Simulation summary

formula	space group	system	method	remark	result	observed
Zn₃CdS₃Se	R3m, no. 160	-	Stillinger-Weber (force field)	-	elastic constant C44 33.49 GPa; ν (Hill average) 0.302; longitudinal acoustic velocity (polycrystalline average) 5.256 km/s; polycrystalline transverse sound velocity 2.798 km/s; elastic Debye temperature θD 333.1 K	-
Pd₂RbCs₃H₈	P4̄, no. 81	-	SOGGA	doubtful: it includes the strain energy of another functional's geometry	formation energy per atom -0.29 eV per atom	-
chalcopyrite GaCuSe₂	-	pressurized to 2 GPa	GGA-PBEsol	-	elastic constant C33 104.5 GPa; elastic constant C44 42.32 GPa; ν (Hill average) 0.330; longitudinal acoustic velocity (polycrystalline average) 4.581 km/s; polycrystalline transverse sound velocity 2.307 km/s; elastic Debye temperature θD 279.3 K	GaCuSe2 (chalcopyrite, I-42d) at ambient pressure: Debye temperature = 262 K (calorimetric, 0 K value, low-temperature specific heat)
Zr3Cu	P4/mmm	-	optB86b-vdW	doubtful	average Fermi velocity 2.633 10⁵ m/s	-
ZnCdRb₂P₂	P6̄m2, no. 187	-	LDA	doubtful: the gap is so narrow that the bands may be inverted	CBM effective mass 0.07 m₀	-
K2SbO3F	I4mm	-	GGA-PBEsol	-	formation energy per atom -1.87 eV per atom	-
ZnBe₂As₂	P3m1, no. 156	-	GGA-PBEsol	-	density 4.524 g cm⁻³; mean distance to the closest neighbouring atom 2.230 Å; a 3.779 Å; c-axis lattice parameter 6.923 Å; first-shell ⟨d⟩ at the Be site 2.617 Å	-
SnMgN₂	Cm, no. 8	-	SevenNet-l3i5+D3(BJ) (machine-learned potential)	-	K0 118 GPa	-